When a rutile TiO2 supercell (16 formula units) containing 1 oxygen vacancy and 2 Al substituting for Ti (lowest-energy ordering sampled, (101) thin film, biaxial misfit strain of +1%, P1 structure, undistorted rutile axes, clamped single domain at 0 K) is calculated with r2SCAN+rVV10 with PBEsol's Born charges and ε∞ (remark: this method missed its lab check; the rutile cell can't hold a distortion that may lower it; for one orientation of the dopants; seems to include a switch that may be irreversible; the cell is polar, so this may be a frozen ferroelectric's response; r2SCAN+rVV10 missed a lab check of how strain shifts anatase's soft mode; undoped rutile TiO2 comes out much too soft), the field-induced polarization perpendicular to the film at 1 MV/cm, for the softer field polarity is 23.17 μC/cm² and the energy density ∫E dP on charging to 1 MV/cm in the softer of the two out-of-plane directions is 5.31 J/cm³. When perovskite-structured SrTiO3 ((111) film at +3% biaxial strain, space group Cc, pseudocubic axes a ≤ b ≤ c, single domain at 0 K and fixed strain) is calculated with LDA (remark: the same calculation in r2SCAN+rVV10 missed its lab check; seems to include a switch that may be irreversible; the cell is polar, so this may be a frozen ferroelectric's response; r2SCAN+rVV10 missed a lab check of how strain shifts anatase's soft mode; omits the quantum motion that keeps real SrTiO3 non-polar), the field-induced polarization perpendicular to the film at 1 MV/cm, for the softer field polarity is 21.57 μC/cm² and the energy density ∫E dP on charging to 1 MV/cm in the softer of the two out-of-plane directions is 3.79 J/cm³. When rutile TiO2 with 1 Ti replaced by Al and 1 by Ta in a supercell of 8 formula units (most stable configuration found, (101)-oriented film coherently strained on IrO2, P1 symmetry, axes of the ideal rutile cell, monodomain, 0 K, fixed strain) is calculated with r2SCAN+rVV10 with PBEsol's Born charges and ε∞ (remark: this method missed its lab check; for one orientation of the dopants; r2SCAN+rVV10 missed a lab check of how strain shifts anatase's soft mode; undoped rutile TiO2 comes out much too soft), the field-induced polarization perpendicular to the film at 1 MV/cm, for the softer field polarity is 9.68 μC/cm² and the energy density ∫E dP on charging to 1 MV/cm in the softer of the two out-of-plane directions is 4.87 J/cm³. When a rutile TiO2 supercell (8 formula units) containing 1 oxygen vacancy and 2 Al substituting for Ti (most energetically favorable configuration examined, (110) film with -2% biaxial misfit strain, symmetry Cm, ideal rutile parent-cell axes a ≤ b, constant-strain monodomain response at 0 K) is calculated with LDA (remark: the same calculation in r2SCAN+rVV10 missed its lab check; r2SCAN+rVV10 missed a lab check of how strain shifts anatase's soft mode; undoped rutile TiO2 comes out much too soft), the field-induced polarization perpendicular to the film at 1 MV/cm, for the softer field polarity is 2.20 μC/cm² and the energy density ∫E dP on charging to 1 MV/cm in the softer of the two out-of-plane directions is 1.11 J/cm³. When SrTiO3 (perovskite, 4 f.u. cell, 1 Zr in place of Ti) ((111) film at -2% biaxial strain, space group P1, pseudocubic axes a ≤ b ≤ c, single domain at 0 K and fixed strain) is calculated with LDA (remark: the same calculation in r2SCAN+rVV10 missed its lab check; for one orientation of the dopants; seems to include a switch that may be irreversible; the cell is polar, so this may be a frozen ferroelectric's response; r2SCAN+rVV10 missed a lab check of how strain shifts anatase's soft mode; omits the quantum motion that keeps real SrTiO3 non-polar), the field-induced polarization perpendicular to the film at 1 MV/cm, for the softer field polarity is 20.19 μC/cm² and the energy density ∫E dP on charging to 1 MV/cm in the softer of the two out-of-plane directions is 4.19 J/cm³. When rutile TiO2 with 1 Al for Ti and 1 Ta for Ti in 8 formula units (lowest arrangement found, (001) film at +2% biaxial strain, space group Cm, the ideal rutile cell's axes a ≤ b, single domain at 0 K and fixed strain) is calculated with r2SCAN+rVV10 with PBEsol's Born charges and ε∞ (remark: this method missed its lab check; the cell is polar, so this may be a frozen ferroelectric's response; r2SCAN+rVV10 missed a lab check of how strain shifts anatase's soft mode; undoped rutile TiO2 comes out much too soft), the field-induced polarization perpendicular to the film at 1 MV/cm, for the softer field polarity is 8.38 μC/cm² and the energy density ∫E dP on charging to 1 MV/cm in the softer of the two out-of-plane directions is 4.20 J/cm³. We ran LDA on a rutile TiO2 supercell (8 formula units) containing 1 oxygen vacancy and 2 Al substituting for Ti (most stable configuration found, pseudomorphic (110) film on RuO2, Cm symmetry, parent rutile axes a ≤ b, monodomain, 0 K, fixed strain) (remark: the same calculation in r2SCAN+rVV10 missed its lab check; the cell is polar, so this may be a frozen ferroelectric's response; r2SCAN+rVV10 missed a lab check of how strain shifts anatase's soft mode; undoped rutile TiO2 comes out much too soft) and found that its field-induced polarization perpendicular to the film at 1 MV/cm, for the softer field polarity is 3.01 μC/cm² and its energy density ∫E dP on charging to 1 MV/cm in the softer of the two out-of-plane directions is 1.53 J/cm³. We ran PBEsol on rutile TiO2 ((101) film strained 25% of the way to the lattice of WO2, space group P1, the ideal rutile cell's axes, single domain at 0 K and fixed strain) (remark: the same calculation in r2SCAN+rVV10 missed its lab check; its symmetry isn't settled; r2SCAN+rVV10 missed a lab check of how strain shifts anatase's soft mode; undoped rutile TiO2 comes out much too soft) and found that its field-induced polarization perpendicular to the film at 1 MV/cm, for the softer field polarity is 36.31 μC/cm² and its energy density ∫E dP on charging to 1 MV/cm in the softer of the two out-of-plane directions is 12.57 J/cm³. When rutile TiO2 with 1 Mg for Ti and 1 O vacancy in 8 formula units (lowest arrangement found, (110) film clamped to the lattice of RuO2, space group P1, the ideal rutile cell's axes a ≤ b, single domain at 0 K and fixed strain) is calculated with PBEsol (remark: the same calculation in r2SCAN+rVV10 missed its lab check; for one orientation of the dopants; the cell is polar, so this may be a frozen ferroelectric's response; r2SCAN+rVV10 missed a lab check of how strain shifts anatase's soft mode; undoped rutile TiO2 comes out much too soft), the field-induced polarization perpendicular to the film at 1 MV/cm, for the softer field polarity is 11.44 μC/cm² and the energy density ∫E dP on charging to 1 MV/cm in the softer of the two out-of-plane directions is 6.12 J/cm³. We ran r2SCAN+rVV10 with PBEsol's Born charges and ε∞ on Be-doped rock-salt MgO (2 Be replacing Mg in 16 formula units) (one quasi-random cell, (001) film at -2% biaxial strain, space group P1, pseudocubic axes a ≤ b, single domain at 0 K and fixed strain) (remark: not checked against measurements; r2SCAN+rVV10 missed a lab check of how strain shifts anatase's soft mode; r2SCAN+rVV10 misses the rise in permittivity seen in real (Be,Mg)O films) and found that its field-induced polarization perpendicular to the film at 1 MV/cm, for the softer field polarity is 0.91 μC/cm² and its energy density ∫E dP on charging to 1 MV/cm in the softer of the two out-of-plane directions is 0.45 J/cm³. When perovskite-phase SrTiO3 with La occupying 1 of the Sr sites and Al occupying 1 of the Ti sites in 4 formula units (lowest-energy configuration sampled, (001) thin film at +2% biaxial epitaxial strain, space group P1, a ≤ b in pseudocubic notation, monodomain at 0 K and constant strain) is calculated with PBEsol (remark: the same calculation in r2SCAN+rVV10 missed its lab check; functionals disagree on how polar it is; for one orientation of the dopants; the cell is polar, so this may be a frozen ferroelectric's response; r2SCAN+rVV10 missed a lab check of how strain shifts anatase's soft mode; omits the quantum motion that keeps real SrTiO3 non-polar), the field-induced polarization perpendicular to the film at 1 MV/cm, for the softer field polarity is 4.87 μC/cm² and the energy density ∫E dP on charging to 1 MV/cm in the softer of the two out-of-plane directions is 2.44 J/cm³. When perovskite-structured SrTiO3 ((110) film clamped to the lattice of SrIrO3, space group Cc, pseudocubic axes a ≤ b, single domain at 0 K and fixed strain) is calculated with LDA (remark: the same calculation in r2SCAN+rVV10 missed its lab check; seems to include a switch that may be irreversible; the cell is polar, so this may be a frozen ferroelectric's response; r2SCAN+rVV10 missed a lab check of how strain shifts anatase's soft mode; omits the quantum motion that keeps real SrTiO3 non-polar), the field-induced polarization perpendicular to the film at 1 MV/cm, for the softer field polarity is 28.14 μC/cm² and the energy density ∫E dP on charging to 1 MV/cm in the softer of the two out-of-plane directions is 5.57 J/cm³. When a rutile TiO2 supercell (8 formula units) containing 1 oxygen vacancy and 2 Al substituting for Ti (MoO2-clamped (110) epitaxial film, most stable arrangement identified, space group P1, ideal rutile axis convention with a ≤ b, fixed-strain monodomain values at 0 K) is calculated with PBEsol (remark: the same calculation in r2SCAN+rVV10 missed its lab check; the field probably drives it into or near another form; the cell is polar, so this may be a frozen ferroelectric's response; r2SCAN+rVV10 missed a lab check of how strain shifts anatase's soft mode; undoped rutile TiO2 comes out much too soft), the field-induced polarization perpendicular to the film at 1 MV/cm, for the softer field polarity is 13.40 μC/cm² and the energy density ∫E dP on charging to 1 MV/cm in the softer of the two out-of-plane directions is 7.91 J/cm³.